Formula & Symmetry & Functional & Inverse range of the screening [Å⁻¹] \\
\hline
TlHg2SbTe4 & #166 & a fit to the RPA's screening (on r2SCAN's bands) & 1.13 \\
RbCd2Zn2Sb3 & #194 & a fit to the RPA's screening (on r2SCAN's bands) & 1.13 \\
cubic zinc telluride & - & a fit to the RPA's screening (on r2SCAN's bands) & 1.18 \\
Cd5S4Cl2 & Cm & a fit to the RPA's screening (on r2SCAN's bands) & 1.22 \\
NaZn2InS4 & #166 & a fit to the RPA's screening (on r2SCAN's bands) & 1.26 \\
MgF2·4H2O & #12 & a fit to the RPA's screening (on r2SCAN's bands) & 1.38 \\
MgZnTe2 & I-42d & a fit to the RPA's screening (on r2SCAN's bands) & 1.13 \\
Zn3Te2S & #119 & a fit to the RPA's screening (on r2SCAN's bands) & 1.21 \\
BaAl2O(BO3)2 & #155 & a fit to the RPA's screening (on r2SCAN's bands) & 1.32 \\
rock-salt potassium hydride & - & a fit to the RPA's screening (on r2SCAN's bands) & 1.15 \\
CsAl(CN2)2 & #140 & a fit to the RPA's screening (on r2SCAN's bands) & 1.27 \\
NaLiAl2Se4 & #82 & a fit to the RPA's screening (on r2SCAN's bands) & 1.15 \\
K2AgBi & #63 & a fit to the RPA's screening (on r2SCAN's bands) & 1.07 \\
dicalcium silicide (Ca2Si) & #225 & a fit to the RPA's screening (on r2SCAN's bands) & 1.12 \\
cadmium dolomite (MgCd(CO3)2) & - & a fit to the RPA's screening (on r2SCAN's bands) & 1.49 \\
CaZn(CO3)2 & #155 & a fit to the RPA's screening (on r2SCAN's bands) & 1.46 \\
K3As7 & #1 & a fit to the RPA's screening (on r2SCAN's bands) & 1.10 \\
K2Ga2GeAs4 & #72 & a fit to the RPA's screening (on r2SCAN's bands) & 1.14 \\
Ag2ZnGeSe4 & #82 & a fit to the RPA's screening (on r2SCAN's bands) & 1.21 \\
K2Tl4(CO3)3 & #8 & a fit to the RPA's screening (on r2SCAN's bands) & 1.22 \\
CsSr2Br5 & #140 & a fit to the RPA's screening (on r2SCAN's bands) & 1.22 \\
stannite Ag2ZnGeS4 & - & a fit to the RPA's screening (on r2SCAN's bands) & 1.27 \\
Zr2N2Se & P63/mmc & a fit to the RPA's screening (on r2SCAN's bands) & 1.40 \\
Al3PSe3 & #6 & a fit to the RPA's screening (on r2SCAN's bands) & 1.19 \\